We ran r2SCAN meta-GGA on orthorhombic PdNb3Ti4 (Pmmm, no. 47) (remark: The state that began with all its spins parallel has moments of quite other sizes, and lies 6.7 meV per spin above this order in r2SCAN, which is far less than in the model. So its spins don't follow the model, and none of these values can be relied on) and found that its fastest magnon speed is 39 km/s and its slowest magnon speed is 25 km/s.